HSE run on Ti4CoCu3 in I4mm finished: formation energy = -0.03 eV/atom
SCAN run on Zr2MnNi2 in Immm (remark: doubtful: it includes the strain energy of another functional's geometry) finished: formation energy = -0.39 eV/atom
SCAN run on HgGe2O5 in P-1 (remark: doubtful: it includes the strain energy of another functional's geometry) finished: formation energy = -1.42 eV/atom
r²SCAN run on Fe5Mn3 in I4/mmm (remark: doubtful) finished: formation energy = 0.18 eV/atom
r²SCAN run on Be2Zn3Se3Te2 in R3m finished: formation energy = -0.69 eV/atom
GGA-PBEsol run on K2SiH6 in Fm-3m finished: formation energy = -0.21 eV/atom
LDA run on In3Al2P2Sb3 in R3m (remark: doubtful: it includes the strain energy of another functional's geometry) finished: formation energy = -0.14 eV/atom
mBEEF run on La2Pt in Pnma finished: formation energy = -0.94 eV/atom
r²SCAN run on Fe13Ni in Amm2 (remark: doubtful: it relaxed to a cell whose proportions differ from the given one's by over 8%) finished: formation energy = 0.10 eV/atom
GGA-PBEsol run on MgScPdNi in F-43m finished: formation energy = -0.56 eV/atom
GGA-PBEsol run on UCoGa in P-62m finished: formation energy = -0.29 eV/atom
rVV10 run on TaW3Se5Te3 in P3m1 finished: formation energy = -0.15 eV/atom
GGA-PBEsol run on CsAgGeF6 in P312 finished: formation energy = -2.31 eV/atom
OFR2 run on ordered HfSi0.5Ge1.5 in C2 (remark: doubtful: it includes the strain energy of another functional's geometry) finished: formation energy = -0.45 eV/atom
LAK run on Ag3In2 in Fddd (remark: doubtful: it includes the strain energy of another functional's geometry) finished: formation energy = 0.10 eV/atom
MS-B86bl run on CrTe2F in R-3m (remark: doubtful: it includes the strain energy of another functional's geometry) finished: formation energy = -0.56 eV/atom
MACE-MPA-0+D3(BJ) (machine-learned potential) run on RhSeSO8 in Cm (remark: doubtful: it relaxed to a cell whose proportions differ from the given one's by over 8%) finished: formation energy = -0.92 eV/atom
GGA-PBEsol run on MnRhNiIn in Pmmm finished: formation energy = -0.15 eV/atom
TM run on ordered InAs0.2Sb0.8 in R-3m (remark: doubtful: it includes the strain energy of another functional's geometry) finished: formation energy = 0.00 eV/atom
r²SCAN run on MgCd2Sn2O5 in Cm (remark: doubtful: it includes the strain energy of another functional's geometry) finished: formation energy = -1.52 eV/atom
MACE-MPA-0 (machine-learned potential) run on NiAg8 in I4/mmm finished: formation energy = 0.08 eV/atom
r²SCAN run on TaTcIrGa in P42/mmc finished: formation energy = -0.53 eV/atom
optB88-vdW run on HfSeTe in I212121 finished: formation energy = -0.77 eV/atom
GGA-PBEsol run on NbGaO2 in R-3m finished: formation energy = -1.81 eV/atom
GGA-PBEsol run on Ag2Cu4Pd3Sn3 in P3m1 finished: formation energy = -0.17 eV/atom
OFR2 run on Co2AgSi4 in R-3m (remark: doubtful: it includes the strain energy of another functional's geometry) finished: formation energy = -0.28 eV/atom
r²SCAN+D3(BJ) run on CuTePSe in R3m (remark: doubtful: it includes the strain energy of another functional's geometry) finished: formation energy = 0.10 eV/atom
GGA-PBEsol run on W6Cu7 in R-3m finished: formation energy = 0.23 eV/atom
r²SCAN+D3(BJ) run on Hf2Ta2Se7Te in Pm finished: formation energy = -1.12 eV/atom
r²SCAN run on Ta2FeIr3 in Cmmm finished: formation energy = -0.51 eV/atom
optB88-vdW run on MnPt3Co2 in Pmm2 (remark: doubtful: it includes the strain energy of another functional's geometry) finished: formation energy = -0.03 eV/atom
GGA-PBEsol run on Ba3MoN3 in Cmcm finished: formation energy = -0.78 eV/atom